Computed values

Calculations on Hf3TaS2Te5Se (Pm) ((010) plane strained biaxially by +3%, remaining dimensions unchanged) with r2SCAN+D3(BJ) yield an average nearest-neighbor distance ⟨d_NN⟩ of 2.680 Å, a shortest Ta–neighbor distance in the first coordination shell of 2.596 Å and a longest Ta–X distance (X = first-shell neighbor) of 2.873 Å.
Calculations on MgBePbGeAs4 (C2) (on the lattice of MgBeSnPbAs4) with HSE06 yield an average nearest-neighbor distance ⟨d_NN⟩ of 2.428 Å and a mean distance d_avg of the 4 nearest atoms from the Ge site of 2.508 Å.
Calculations on ZnTlGaSe2Te2 (C2) (keeping the ZnInGaSe2Te2 lattice) with PBEsol yield an average nearest-neighbor distance ⟨d_NN⟩ of 2.526 Å and a mean distance d_avg of the 4 nearest atoms from the Tl site of 2.763 Å.
Calculations on YAu5Al2 (I4/mmm) (keeping the YPd5Al2 lattice) with r2SCAN yield an average nearest-neighbor distance ⟨d_NN⟩ of 2.679 Å and a mean first-shell distance ⟨R⟩ for the Au site of 2.868 Å.